First-principles data

monoclinic (P21/c) ZrO2 with Lu on 12.5% of the cation sites and Nb on 12.5% of the cation sites, stress-free, one quasi-random Zr24Lu4Nb4O64 cell
functional: r2SCAN+rVV10
⟨Z*⟩ of Lu: 3.87 e
⟨Z*⟩ of Zr: 5.34 e
⟨Z*⟩ of Nb: 6.30 e
⟨Z*⟩ of O: -2.64 e